{"compound": "HfCp(NMe2)3 adsorbed on Ru(0001), with a quarter layer of O in hcp hollows (2×2)", "system": "undissociated, 0.99 molecules/nm²", "method": "r2SCAN+rVV10", "remark": "not checked against measurements", "E_ads (negative for stable adsorption) [eV]": -2.33}
{"compound": "amorphous In-Ga-Zn oxide (In:Ga:Zn = 2:1:1)", "system": "In atom (neighbours O at 2.10, 2.11, 2.20 and 2.22 Å; H at 1.80 Å; nearest metal In at 3.28 Å; 1.8 Å from the defect) at an O vacancy holding one H (charge +1; as H on metal; the missing O was bonded to 3 In and 1 Zn; nearest metals In at 1.9 Å, In at 2.5 Å, Zn at 2.6 Å, In at 2.7 Å and In at 3.3 Å)", "method": "LAK ΔSCF on r2SCAN geometries", "remark": "not checked against measurements; a learned potential made the glass; includes a lasting rearrangement of the glass; without the cell's charged background, about 0.2 eV higher per unit of positive charge", "In 3d binding energy relative to the average for indium in the defect-free film [eV]": -0.12}
{"compound": "HBr-covered InP(110) (4.1 HBr/nm², initially bare)", "system": "reaction HBr(g) → HBr(surface, split or whole), in-plane supercell area: 1.47 nm2", "method": "(RPA+rSE)@PBEsol//r2SCAN+rVV10", "remark": "r2SCAN+rVV10 missed its lab check on metals", "mean energy change of the reaction on going from zero to this coverage [eV]": -1.87}
{"compound": "the aqueous equilibrium [Al(H2O)6]³⁺ + C6H8N3O2⁻ ⇌ [Al(C6H8N3O2)(H2O)3]²⁺ + 3 H2O", "system": "ligand, in any protonation state: L-histidinate", "method": "DLPNO-CCSD(T)/CBS//B3LYP-D4 plus ωB97M-V/SMD solvation with no outer waters", "remark": "the same calculation in ωB97M-V/SMD missed its lab check; the method's mean absolute error on like measurements is 9.5 log units", "log₁₀ K_bind (25 °C)": 26.9}
{"compound": "amorphous-phase MgSiO3", "system": "reaction Si-O + H2O → Si-OH + H-O of one molecule with one Si-O bond, site selected as typical, Si–O distance 1.62 Å, first shell of 4 O for the attacked Si and 2 Si for the leaving O, Si–O–Si = 122°", "method": "r2SCAN on r2SCAN+rVV10 geometries", "remark": "the same calculation in r2SCAN+rVV10 missed its lab check on reaction energies; a learned potential made the glass; other bonds change too; the search is unsure in glasses with a metal; the attacked bond doesn't fully break", "ΔE_rxn (vs. free molecule + empty glass, negative = favourable) [eV]": 0.94}
{"compound": "an isolated pair of neutral Nb and Ru atoms", "system": "lowest electronic state found, relative to the separate atoms", "method": "scalar-relativistic CCSD(T)", "remark": "not checked against measurements", "E_int at R = 1.6 Å [eV]": 0.502}
{"compound": "gaseous borazine", "method": "binary-encounter-Bethe (BEB) theory on Hartree-Fock orbitals with an ωB97M-V threshold", "remark": "not checked against measurements", "Maxwellian electron-impact ionization rate coefficient at T_e = 2 eV [m³/s]": 2.2e-16, "Maxwellian electron-impact ionization rate coefficient at T_e = 3 eV [m³/s]": 2e-15, "Maxwellian electron-impact ionization rate coefficient at T_e = 5 eV [m³/s]": 1.4e-14, "Maxwellian electron-impact ionization rate coefficient at T_e = 10 eV [m³/s]": 7.7e-14}
{"compound": "polar orthorhombic (Pca21) ZrO2 with Mg on 3.12% of the cation sites and compensating vacancies on 1.56% of the O sites", "system": "(111) film at -2% biaxial strain, one quasi-random Zr31MgO63 cell, lowest unconstrained path found for polarization reversal in 32 formula units", "method": "HSE06 on r2SCAN+rVV10 geometries", "remark": "not checked against measurements; its saddle is one of uniform reversal", "activation barrier for ferroelectric switching [meV per formula unit]": 17.5}
{"compound": "Ru(cyclo[C(CHCH3)CHCHCHCH]) adsorbed on Al-terminated RuAl(100) precovered with 7.4 Al per nm²", "system": "periodic surface cell of 1.07 square nanometres", "method": "rev-vdW-DF2", "sum of net atomic Bader charges over the adsorbate [e]": -3.12, "work function shift upon adsorption [eV]": -0.49, "maximum harmonic vibrational wavenumber of the adsorbate [cm⁻¹]": 3154}
{"compound": "SiO2 (amorphous, low density)", "system": "one H2 molecule, at the minimum-energy site of one simulation cell, centre 3.14 Å from the closest atom of the guest-free glass, closest contact H···O = 2.87 Å", "method": "r2SCAN+rVV10", "remark": "not checked against measurements; the glass is a bond-switching model", "ΔE_sol (free gas → dissolved state, negative if exothermic) [eV]": -0.11, "change in zero-point energy on dissolution [eV]": 0.05}
{"compound": "a shorted capacitor of wurtzite Al0.67Sc0.33N (0001) between Pt(111) electrodes", "system": "8 cation planes thick, ordered alloy with zigzag chains of the rarer cation, at +2% biaxial strain, fcc Pt strained to fit the film, abrupt single-domain model", "method": "TASK on r2SCAN+rVV10 geometries", "remark": "not checked against measurements", "internal electric field along the film normal (positive along the polarization) [MV/cm]": 0.7}
{"compound": "silicon (100) surface in the 2×1 reconstruction with one hydrogen atom bonded to each dimer atom", "system": "N atom (in C3CoNO4; bonded to O and Co, and to Si of the surface) of reacted Co(CO)3(NO) (inserted into a surface Si-Si bond), adsorption density 0.85 nm⁻²", "method": "r2SCAN ΔSCF on r2SCAN+rVV10 geometries", "remark": "not checked against measurements; other products may be lower", "initial-state part of the N 1s shift (relative to N bonded to O and Co in gaseous Co(CO)3(NO)) [eV]": -3.03}
{"compound": "InGaZnO4 (R3m) doped with tin to 7.7×10²⁰ atoms/cm³ (6.25% of the indium sites)", "system": "non-SOC calculation, crystal with distinct Ga and Zn layers, ordered array of charge-neutral dopants, undoped lattice constants from r2SCAN", "method": "LAK on r2SCAN geometries", "remark": "the same calculation in HSE06 missed its lab check", "conductivity effective mass along c (pristine host, rigid-band model, same electron density) [m_e]": 0.400, "rigid-band optical mass m*_opt perpendicular to c of the undoped crystal at matched electron density [m_e]": 0.391}
{"compound": "two-atom system of uncharged Cl and Pd in free space", "system": "unrestricted formalism, lowest electronic state obtained", "method": "scalar-relativistic r2SCAN", "⟨S²⟩ value at R = 0.6 Å": 0.75, "⟨S²⟩ value at R = 0.7 Å": 0.75, "⟨S²⟩ value at R = 0.8 Å": 0.76, "⟨S²⟩ value at R = 0.9 Å": 0.76, "⟨S²⟩ value at R = 1 Å": 0.76, "⟨S²⟩ value at R = 1.1 Å": 0.76}
{"compound": "CH3N(CH3)CH2C(CH3)O* on Cu(111)", "method": "rev-vdW-DF2", "remark": "this method missed its lab check", "adsorption energy (negative values indicate binding) [eV]": -0.86, "ΔE_form (ref. CH4(g), H2O(g), NH3(g), H2(g)) [eV]": 4.56}
{"compound": "gaseous AuCl(PMe3)", "system": "name: chloro(trimethylphosphine)gold", "method": "PBE0-D3(BJ)//ωB97X-D3(BJ)", "remark": "not checked against measurements; the ion is at best metastable", "vertical detachment energy of the anion (weakly bound fragments) [eV]": 2.55}
{"compound": "gaseous AlHEt", "system": "name: ethylhydridoaluminium", "method": "ωB97X-D3(BJ)", "Al–H distance (center to ligand) [angstrom]": 1.607, "Al–C distance (center to ligand) [angstrom]": 1.971, "angle C-Al-H [deg]": 117}
{"compound": "gaseous Al(C2H5)2(CH3O)", "system": "10 Pa in 100 Pa N2", "method": "unimolecular rate theory on ωB97M(2)//PBE0-D3(BJ)", "remark": "the same calculation in ωB97M-V missed its lab check on main-group rates", "lg(k/s⁻¹) at 100 °C, total for one-step unimolecular decomposition": -9.8, "lg(k/s⁻¹) at 200 °C, total for one-step unimolecular decomposition": -5.0, "lg(k/s⁻¹) at 300 °C, total for one-step unimolecular decomposition": -1.9, "lg(k/s⁻¹) at 400 °C, total for one-step unimolecular decomposition": 0.3, "temperature where the summed rate of all one-step unimolecular decomposition channels equals 0.01 s⁻¹ [°C]": 295}
{"compound": "silicon-rich hydrogenated amorphous silicon nitride (SiN:H) with 13% H (modelled as Si52N56H16)", "system": "reaction Si-N + H2 → Si-H + H-N of one molecule with one Si-N bond, at one 1.71 Å bond picked as typical, with the attacked Si bonded to 4 N, and the leaving N to 3 Si at angles of 105° and 117° to the bond", "method": "r2SCAN+rVV10", "remark": "barely checked against measurements; the glass is a bond-switching model; other bonds change too; probably about 0.2 eV too low, to judge by coupled cluster on molecules; the attacked bond doesn't fully break", "E_TS (vs. free gas + empty glass) [eV]": 2.29, "E_TS − E(lowest state of the molecule beside the bond) [eV]": 2.36}
{"compound": "MoOCl2 adsorbed on Mo/N-terminated β-Mo2N(001)", "method": "detailed balance with unit sticking on r2SCAN+rVV10//rev-vdW-DF2", "remark": "the same calculation in rev-vdW-DF2 missed its lab check on binding energies; some starts fell apart, so it may be short-lived", "log10 of the desorption rate constant in s⁻¹ at 200 °C": -35.4, "log10 of the desorption rate constant in s⁻¹ at 300 °C": -26.0, "log10 of the desorption rate constant in s⁻¹ at 400 °C": -19.3}
{"compound": "bare Si(001)-2×1 surface", "system": "reaction SiH3CH3(g) → SiH2CH3* + H* (dissociative adsorption) at neighbouring atoms of two dimers in one row (bare Ge and bare Ge), 2.36 nm² simulation cell", "method": "transition-state theory on rev-vdW-DF2//r2SCAN+rVV10", "remark": "r2SCAN+rVV10 missed its lab check on barriers; a state with two lone dangling bonds may have a lower, spin-polarized form", "common logarithm of the barrier-crossing frequency per free site, in s⁻¹, from the gas at 1 Torr and 400 °C": 0.4, "common logarithm of the barrier-crossing frequency per free site, in s⁻¹, from the gas at 1 Torr and 600 °C": 0.8, "common logarithm of the barrier-crossing frequency per free site, in s⁻¹, from the gas at 1 Torr and 800 °C": 1.1, "common logarithm of the barrier-crossing frequency per free site, in s⁻¹, from the gas at 1 Torr and 1000 °C": 1.3, "log10 of the rate constant in s⁻¹ from the adsorbed state at 400 °C": 7.7, "log10 of the rate constant in s⁻¹ from the adsorbed state at 600 °C": 8.7}
{"compound": "reaction Rh(CH2CHCHCH2)(Cp)* + O* → Rh(Cp)* + CH2CHCHCH2O* on Rh(111)", "method": "harmonic transition-state theory on RPBE//rev-vdW-DF2", "remark": "DFT didn't follow the whole path", "log10 of the forward rate constant in s⁻¹ at 200 °C, per site at unit coverages": -14.2, "log10 of the forward rate constant in s⁻¹ at 300 °C, per site at unit coverages": -9.6, "log10 of the forward rate constant in s⁻¹ at 400 °C, per site at unit coverages": -6.3, "log10 of the reverse rate constant in s⁻¹ at 300 °C, per site at unit coverages": -11.7}
{"compound": "gas-to-solid reaction forming one MoSi2(s) from MoCl4(g) and 2 Si2H6(g), with 2 SiCl2(g) and 6 H2(g) as by-products", "method": "optB88-vdW//rev-vdW-DF2", "remark": "this method missed its lab check, putting depositions too far uphill", "reaction energy from total electronic energies [eV]": -1.34, "Gibbs reaction energy at 200 °C, all gases at 1 bar each [eV]": -4.17, "Gibbs reaction energy at 300 °C, all gases at 1 bar each [eV]": -4.70, "Gibbs reaction energy at 400 °C, all gases at 1 bar each [eV]": -5.23}
{"compound": "Ta", "space_group": "Im-3m, no. 229", "system": "suspended (110)-oriented film, 0.7 nm in thickness,, 3 layers of atoms, upper face decorated with ordered chlorine adatoms (6.5 nm⁻²), J ∥ [001], T = 300 K", "method": "RPBE on rescaled r2SCAN geometries", "remark": "not checked against measurements", "ballistic electrical conductance per unit transverse length [G₀/nm]": 11.9, "ballistic conductance per unit cross-sectional area [×10¹⁵ S/m²]": 1.30, "ballistic conductance per unit area relative to bulk": 0.748, "conductivity normalised by its bulk value at the same constant τ": 0.630, "ballistic conductance ratio G/G_clean (same crystallographic direction)": 0.720}